Computed values

At the r²SCAN level, CsPd4Sb12 (Im-3) shows a ΔH_f of -0.30 eV atom⁻¹.

At the r²SCAN+U level, Ni3AlO6 (R3, #146) shows a ΔH_f of -1.53 eV atom⁻¹.

At the r²SCAN level, rhombohedral Ni3S2 shows a ΔH_f of -0.43 eV atom⁻¹. In experiments on Ni3S2 (R32), the formation enthalpy is -203 kJ/mol (trigonal, 298 K).

According to r²SCAN+U, Li4NiSb2O8 (P21/c, #14) has a ΔH_f of -1.76 eV atom⁻¹.

According to r²SCAN, Sn2O3 (R-3, #148) has a ΔH_f of -1.62 eV atom⁻¹.

According to r²SCAN, CaMnFeSi2 (I-4m2, #119) has a ΔH_f of -0.39 eV atom⁻¹.

According to r²SCAN, CrMnB2 (Amm2, #38) has a ΔH_f of -0.43 eV atom⁻¹.

According to r²SCAN, K2ZrGe2O7 (C2/c, #15) has a ΔH_f of -2.43 eV atom⁻¹.

At the r²SCAN+rVV10 level, MgP4O6Cl10 (P-1, #2) shows a ΔH_f of -1.65 eV atom⁻¹.

According to HSE, Sr2CuGaO3S (P4/nmm, #129) has a ΔH_f of -2.09 eV atom⁻¹.

At the r²SCAN+rVV10 level, K2P2S6 (Immm, #71) shows a ΔH_f of -0.80 eV atom⁻¹.

According to r²SCAN, YPd (Pnma, #62) has a ΔH_f of -0.93 eV atom⁻¹. In experiments on YPd (phase not stated), the formation enthalpy is -190 kJ/mol (298 K, high temperature calorimetry).

According to HSE, SrGe2O5 (Pbam, #55) has a ΔH_f of -2.08 eV atom⁻¹.

According to r²SCAN, Zr6AgIn (I-4m2, #119) has a ΔH_f of -0.14 eV atom⁻¹.

At the r²SCAN level, Cu2CdSiSe4 (I-42m, #121) shows a ΔH_f of -0.47 eV atom⁻¹.

According to GGA-PBEsol, YPd2Si2 (I4/mmm, #139) has a ΔH_f of -1.02 eV atom⁻¹.

According to r²SCAN, Zr2Zn (I4/mcm) has a ΔH_f of -0.21 eV atom⁻¹.

According to r²SCAN, LiTaSiO5 (P21/c, #14) has a ΔH_f of -2.99 eV atom⁻¹.

At the r²SCAN+rVV10 level, Ti4CO5 (C2/m) shows a ΔH_f of -2.80 eV atom⁻¹.

At the r²SCAN+rVV10 level, Sc2NiSi (P21/m) shows a ΔH_f of -0.71 eV atom⁻¹.

At the r²SCAN level, LaNi2Rh3 (P6/mmm) shows a ΔH_f of -0.36 eV atom⁻¹.

According to r²SCAN+rVV10, RbK2TbV2O8 (P-3m1, #164) has a ΔH_f of -2.84 eV atom⁻¹.

At the r²SCAN level, TiMo (Pm-3m, #221) (spin-paired calculation) shows a ΔH_f of 0.00 eV atom⁻¹.

At the GGA-PBEsol level, CoGe2 (Cmce, #64) shows a ΔH_f of -0.24 eV atom⁻¹.